We ran r²SCAN on MgMnRu2 (P4/mmm, No. 123) and found that its ε_2^inter(3 eV) is 15 and its ε_2^inter(5 eV) is 7.9.

We ran r²SCAN on Pd5Se8 (F-43m, No. 216) and found that its ε_2^inter(3 eV) is 13 and its ε_2^inter(5 eV) is 3.7.

When PdPtP (Pnma) is calculated with r²SCAN, the ε_2^inter(3 eV) is 15 and the ε_2^inter(5 eV) is 9.1.

When Ta2V2Mo3 (C2/m, No. 12) is calculated with r²SCAN, the ε_2^inter(3 eV) is 21 and the ε_2^inter(5 eV) is 16.

When HfZrCo2 (P4/mmm, No. 123) is calculated with r²SCAN, the ε_2^inter(0.5 eV) is 19, the ε_2^inter(0.75 eV) is 21, the ε_2^inter(1 eV) is 19, the ε_2^inter(1.25 eV) is 14, the ε_2^inter(1.5 eV) is 12 and the ε_2^inter(2 eV) is 15.

When Pd7AgSb2 (I4/mmm, No. 139) is calculated with r²SCAN, the ε_2^inter(0.5 eV) is 70, the ε_2^inter(0.75 eV) is 36, the ε_2^inter(1 eV) is 29, the ε_2^inter(1.25 eV) is 25, the ε_2^inter(1.5 eV) is 17 and the ε_2^inter(2 eV) is 15.

When BaMg2 (Fd-3m) is calculated with r²SCAN, the ε_2^inter(0.5 eV) is 70, the ε_2^inter(0.75 eV) is 70, the ε_2^inter(1 eV) is 33, the ε_2^inter(1.25 eV) is 17, the ε_2^inter(1.5 eV) is 20 and the ε_2^inter(2 eV) is 8.2.

When L12 Pt3Cu (Pm-3m) is calculated with r²SCAN, the ε_2^inter(0.5 eV) is 102, the ε_2^inter(0.75 eV) is 100, the ε_2^inter(1 eV) is 62, the ε_2^inter(1.25 eV) is 34, the ε_2^inter(1.5 eV) is 26 and the ε_2^inter(2 eV) is 23.